Computed values

AgBC₄N₄ in P4̄3m, uniaxially strained by -3% along [001] by DFT-PBEsol → static dielectric constant 3.0
Ni3Sn in P63/mmc by DFT (LDA) → electronic density of states near the Fermi level (within about 0.4 eV) 0.780 states/eV per atom
AcCsF₄ in P4/mmm, uniaxially strained by +3% along [001] by DFT-HSE06 → theoretical band gap 7.83 eV
Ir₂Mg₄Sc₃Y in Amm2, -1.5% isotropic strain within the (010) plane by DFT-HSE06 → electronic density of states near the Fermi level (within about 0.2 eV) 0.319 states/eV per atom, E_strain 2.252 meV per atom, mean in-plane stress (negative in compression) -1.065 GPa